Simulation summary

- monoclinic ordered BiSe0.5S1.5 (Cm): PET-OMAD-S+D3(BJ) (machine-learned potential) highest Γ-point phonon frequency of the simulation cell 389.1 1/cm, excess enthalpy over a mechanical mixture of C2/m BiSe2 and C2/m BiS2 3.570 meV per atom
- tetragonal ordered Cs0.5K1.5In3 (I4mm): PET-OMat-S (machine-learned potential) highest Γ-point phonon frequency of the simulation cell 183.6 1/cm
- rhombohedral Ge6MgN6O6Pb2 (R-3): MACE-MPA-0 (machine-learned potential) highest Γ-point phonon frequency of the simulation cell 680.1 1/cm
- orthorhombic ordered Mo0.5W0.5Pd2 (Pmmn): EAM (force field) highest Γ-point phonon frequency of the simulation cell 192.1 1/cm
- tetragonal Br2Cl4Rb2Sn (I4/mmm): r2SCAN meta-GGA highest Γ-point phonon frequency of the simulation cell 297.7 1/cm, excess enthalpy over a mechanical mixture of Fm-3m Rb2SnBr6 and Fm-3m Rb2SnCl6 4.329 meV per atom
- orthorhombic Ba2S6SnTe (Pmn21): PET-OMat-S (machine-learned potential) highest Γ-point phonon frequency of the simulation cell 319.2 1/cm, excess enthalpy over a mechanical mixture of Pnma BaTeS3 and Pnma BaSnS3 37.28 meV per atom
- trigonal H6LiMnRbTl (P3m1): MACE-MPA-0 (machine-learned potential) highest Γ-point phonon frequency of the simulation cell 1541 1/cm, excess enthalpy over a mechanical mixture of P-3m1 Tl2LiMnH6 and P-3m1 Rb2LiMnH6 -4.843 meV per atom
- orthorhombic Ge2O6Ti (C222): revTPSS highest Γ-point phonon frequency of the simulation cell 1016 1/cm
- Si4SeS3 (C2): rVV10 highest Γ-point phonon frequency of the simulation cell 529.8 1/cm, excess enthalpy over a mechanical mixture of C2/m SiS and C2/m SiSe 1.508 meV per atom
- MnV3Cr3Ru (Pmmm): HSE06 hybrid DFT highest Γ-point phonon frequency of the simulation cell 360.9 1/cm, Hill-averaged Poisson ratio 0.278, polycrystalline longitudinal sound velocity 7.587 km s⁻¹, transverse elastic wave velocity in the polycrystal 4.207 km s⁻¹, Debye temperature from elastic constants 610.5 K
- monoclinic Co3PtSi8Ti2W2 (C2/m): PET-OMat-S (machine-learned potential) highest Γ-point phonon frequency of the simulation cell 433.2 1/cm
- W3Pd (Pm-3n): DFT (PBEsol) highest Γ-point phonon frequency of the simulation cell 250.3 1/cm, Hill-averaged Poisson ratio 0.344, polycrystalline longitudinal sound velocity 4.975 km s⁻¹, transverse elastic wave velocity in the polycrystal 2.424 km s⁻¹, Debye temperature from elastic constants 325.9 K
- trigonal Co3GeSi2 (P-3m1): PET-OMat-S (machine-learned potential) highest Γ-point phonon frequency of the simulation cell 312.0 1/cm
- tetragonal HfO6Sr2Zr (P4/m): DFT-LDA highest Γ-point phonon frequency of the simulation cell 794.9 1/cm
- monoclinic As4Hf2Ni3PdZr (Cm): DFT (PBEsol) highest Γ-point phonon frequency of the simulation cell 268.8 1/cm, excess enthalpy over a mechanical mixture of I-42m Hf2ZrNi4As4 and I-42m Hf2ZrPd4As4 5.834 meV per atom
- monoclinic AgGaMg2S3Se (Cm): DFT (PBEsol) highest Γ-point phonon frequency of the simulation cell 352.2 1/cm, median photon energy of the optical transitions 5.916 eV, excess enthalpy over a mechanical mixture of I-42m Mg2AgGaS4 and I-42m Mg2AgGaSe4 3.396 meV per atom
- monoclinic Hg8Mg2S7SeTe2 (C2): SevenNet-0+D3(BJ) (machine-learned potential) highest Γ-point phonon frequency of the simulation cell 323.8 1/cm, excess enthalpy over a mechanical mixture of I-4m2 MgHg4S4Te and I-4m2 MgHg4Se4Te -5.813 meV per atom
- cubic HfNiSi (F-43m): DFT (PBEsol) highest Γ-point phonon frequency of the simulation cell 347.5 1/cm
- orthorhombic Ca3O8Sn2Sr (Amm2): rigid-ion Morse (force field) highest Γ-point phonon frequency of the simulation cell 924.3 1/cm
- orthorhombic Cd2HgMg2S4Se (Imm2): SevenNet-l3i5 (machine-learned potential) highest Γ-point phonon frequency of the simulation cell 273.2 1/cm
- tetragonal F12In4MoNa2W (I4/mmm): PET-OMat-S (machine-learned potential) highest Γ-point phonon frequency of the simulation cell 533.0 1/cm
- orthorhombic Ge5PbSe5SnTe2 (Imm2): PET-MAD-S 1.6 (machine-learned potential) highest Γ-point phonon frequency of the simulation cell 203.9 1/cm
- trigonal Ag2BaFeO8V2 (P-3m1): MACE-MPA-0 (machine-learned potential) highest Γ-point phonon frequency of the simulation cell 830.2 1/cm
- K2Sr2Ge2O7 (P-3): MACE-MPA-0 (machine-learned potential) highest Γ-point phonon frequency of the simulation cell 785.9 1/cm